First-principles data

* isolated platinum adatom on an unsupported 2H-MoTe2 monolayer: r2SCAN+rVV10 most stable charge with Fermi level in mid gap 0.00 e
* Re on S's site in free-standing monolayer 2H-MoS2: rev-vdW-DF2 most stable charge with Fermi level in mid gap 0.00 e
* adatom of H on the Se face on free-standing monolayer WSSe (Janus 2H): hybrid DFT (HSE06) most stable charge with Fermi level in mid gap 0.00 e, highest stable charge 1 e, lowest stable charge -1 e
* an adatom of Li on free-standing monolayer 1T-SnS2: r2SCAN+rVV10 most stable charge with Fermi level in mid gap 1 e
* OH on Se's site in free-standing monolayer PdSe2 (pentagonal): hybrid DFT (HSE06) most stable charge with Fermi level in mid gap 0.00 e, highest stable charge 1 e, lowest stable charge -1 e
* interstitial Hf inside the layer in free-standing monolayer 1T-HfS2: hybrid DFT (HSE06) (remark: a further charge may be stable) most stable charge with Fermi level in mid gap 2 e, highest stable charge 2 e, lowest stable charge 0.00 e
* isolated hydrogen adatom on an unsupported 2H-WSe2 monolayer: r2SCAN+rVV10 most stable charge with Fermi level in mid gap 0.00 e
* Zn_Sn in free-standing monolayer SnO: dielectric-dependent range-separated hybrid r2SCAN (remark: a further charge may be stable) most stable charge with Fermi level in mid gap 0.00 e, highest stable charge 0.00 e, lowest stable charge -1 e
* Cu_ad on free-standing ML h-BN: r2SCAN+rVV10 most stable charge with Fermi level in mid gap 0.00 e
* interstitial W inside the layer in free-standing monolayer 2H-WTe2: dielectric-dependent range-separated hybrid r2SCAN most stable charge with Fermi level in mid gap 0.00 e, highest stable charge 1 e, lowest stable charge -1 e
* Cl on S's site beside Cl on S's site in the same plane in free-standing monolayer 2H-WS2: dielectric-dependent range-separated hybrid r2SCAN most stable charge with Fermi level in mid gap 1 e, highest stable charge 2 e, lowest stable charge -1 e
* Rh substituting for Pt in free-standing monolayer 1T-PtS2: r2SCAN+rVV10 most stable charge with Fermi level in mid gap -1 e
* Ni_Se defect in a free-standing 2H-MoSe2 monolayer: r2SCAN+rVV10 most stable charge with Fermi level in mid gap 0.00 e
* interstitial N atom located within the sheet of suspended monolayer WSi2N4: r2SCAN+rVV10 most stable charge with Fermi level in mid gap -1 e
* vacancy of Zr in free-standing monolayer ZrNCl (β): hybrid DFT (HSE06) most stable charge with Fermi level in mid gap 0.00 e, highest stable charge 2 e, lowest stable charge -2 e
* a vacancy of Ga in free-standing monolayer GaSe: r2SCAN+rVV10 most stable charge with Fermi level in mid gap -1 e